{"compound": "W₇Mo", "space_group": "P-4m2, #115", "system": "-0.8% uniaxial strain along [001]", "method": "PET-OMAD-S (machine-learned potential)", "strain-induced change in total energy [meV atom⁻¹]": 1.364, "uniaxial stress (+ tensile, − compressive) [GPa]": -3.513}
{"compound": "copper cobalt tin sulfide", "space_group": "Fmm2, #42", "system": "+2% biaxial strain in the (001) plane", "method": "PET-OMat-S+D3(BJ) (machine-learned potential)", "strain-induced change in total energy [meV atom⁻¹]": 3.583, "direction-averaged in-plane stress σ_ip (positive for tension) [GPa]": 1.434}
{"compound": "hexagonal barium titanium sulfide", "space_group": "P6₃/mmc, #194", "system": "+1% uniaxial strain along [1-100]", "method": "PBE", "strain-induced change in total energy [meV atom⁻¹]": 0.382, "uniaxial stress (+ tensile, − compressive) [GPa]": 0.622}
{"compound": "CdSn₅O₆", "space_group": "Pmm2, #25", "system": "-1.5% biaxial strain in the (001) plane", "method": "PBE+D3(BJ)", "strain-induced change in total energy [meV atom⁻¹]": 3.896, "direction-averaged in-plane stress σ_ip (positive for tension) [GPa]": -2.409}
{"compound": "NbOS", "system": "isolated sheet, +1.2% biaxial strain in its plane", "method": "PET-OMat-S (machine-learned potential)", "strain-induced change in total energy [meV atom⁻¹]": 4.634, "average in-plane stress (tensile positive) [N/m]": 2.116}
{"compound": "platinum", "space_group": "Fm-3m, #225", "system": "+0.8% biaxial strain in the (001) plane", "method": "PET-OMAD-S (machine-learned potential)", "strain-induced change in total energy [meV atom⁻¹]": 0.733, "direction-averaged in-plane stress σ_ip (positive for tension) [GPa]": 0.914}
{"compound": "sphalerite zinc telluride", "system": "-3% biaxial strain in the (110) plane", "method": "LDA", "strain-induced change in total energy [meV atom⁻¹]": 16.68, "direction-averaged in-plane stress σ_ip (positive for tension) [GPa]": -3.279}
{"compound": "Cd₆Se₅Te", "space_group": "R3, #146", "system": "+1% uniaxial strain along [0001]", "method": "PET-OMAD-S (machine-learned potential)", "strain-induced change in total energy [meV atom⁻¹]": 0.503, "uniaxial stress (+ tensile, − compressive) [GPa]": 0.569}
{"compound": "MnZn₄S₅", "space_group": "P3m1, #156", "system": "+1.5% shear strain between [0001] and [1-100]", "method": "MACE-MPA-0 (machine-learned potential)", "strain-induced change in total energy [meV atom⁻¹]": 0.287, "τ [GPa]": 0.302}
{"compound": "MgCdZn8O10", "space_group": "P3m1", "system": "-1% uniaxial strain along [1-100]", "method": "PBEsol", "strain-induced change in total energy [meV atom⁻¹]": 0.464, "uniaxial stress (+ tensile, − compressive) [GPa]": -1.077}
{"compound": "TaNbN₂", "space_group": "P-6m2, #187", "system": "+5.4% shear strain between [1-100] and [0001]", "method": "PET-OMAD-S (machine-learned potential)", "strain-induced change in total energy [meV atom⁻¹]": 18.23, "τ [GPa]": 10.26}
{"compound": "CdZn₂S₃", "space_group": "I-4m2, #119", "system": "+2% biaxial strain in the (001) plane", "method": "PBE", "strain-induced change in total energy [meV atom⁻¹]": 3.850, "direction-averaged in-plane stress σ_ip (positive for tension) [GPa]": 1.380}
{"compound": "InGaAlAs₃", "space_group": "Imm2, #44", "system": "+3% biaxial strain in the (100) plane, other dimensions held", "method": "PBE", "strain-induced change in total energy [meV atom⁻¹]": 17.91, "direction-averaged in-plane stress σ_ip (positive for tension) [GPa]": 3.672}
{"compound": "disilicon dinitride oxide", "space_group": "Cmc2₁, #36", "system": "+2% uniaxial strain along [100]", "method": "PET-OMat-S (machine-learned potential)", "strain-induced change in total energy [meV atom⁻¹]": 4.082, "uniaxial stress (+ tensile, − compressive) [GPa]": 5.478}
{"compound": "zinc-blende cadmium telluride", "space_group": "F-43m, #216", "system": "+1.2% uniaxial strain along [111]", "method": "PET-OMAD-S (machine-learned potential)", "strain-induced change in total energy [meV atom⁻¹]": 0.757, "uniaxial stress (+ tensile, − compressive) [GPa]": 0.604}
{"compound": "Ti₈C₅", "space_group": "R-3m, #166", "system": "+0.5% biaxial strain in the (0001) plane", "method": "GFN1-xTB (tight binding)", "strain-induced change in total energy [meV atom⁻¹]": 0.714, "direction-averaged in-plane stress σ_ip (positive for tension) [GPa]": 1.727}